vacuum-separated Hf0.5Zr0.5O2 (101) slab containing 8 cation planes and constructed from the non-centrosymmetric orthorhombic structure (space group Pca2_1), polarization along c, alternating Hf and Zr planes, 3 O per 37 Å² cell on each surface replaced by 2 F each | one-shot HSE06 on r2SCAN+rVV10 orbitals and geometries (remark: not checked against measurements; includes the effect of the field from its faces' net charge) | slab excess energy over the bulk crystal and isolated HF and H2O at 0 K, divided by the combined area of both faces: -0.817 J/m² | relative energy (references: monoclinic P21/c bulk, free HF and free H2O, 0 K): -168.5 meV per cation | oxygen-to-fluorine substitution energy of the bare film per O replaced by 2 F (reactant HF, byproduct H2O, negative if favorable): -2.006 eV
a 5-atom Pd cluster on Ta(110), unreacted with the surface | PBEsol (remark: the same calculation in r2SCAN+rVV10 missed its lab check) | energy of the heaped or upright form less the flat-lying form: 2.48 eV
gaseous BMe3(OH2), name: aquatrimethylboron | PBE0-D3(BJ)//ωB97X-D3(BJ) (remark: not checked against measurements; the ion is at best metastable) | vertical detachment energy of the anion (weakly bound fragments): 3.16 eV
a free-standing (110) film of 8 cation layers cut from polar orthorhombic (Pca21) HfO2, polar axis c, 1×2 cell, bare | r2SCAN+rVV10 (remark: not checked against measurements) | mean cation–anion bond length in cation layer 1 (numbered from the surface, average of the two faces): 2.061 Å | mean cation–anion bond length in cation layer 2 (numbered from the surface, average of the two faces): 2.126 Å | mean cation–anion bond length in cation layer 3 (numbered from the surface, average of the two faces): 2.126 Å | mean cation–anion bond length in cation layer 4 (numbered from the surface, average of the two faces): 2.131 Å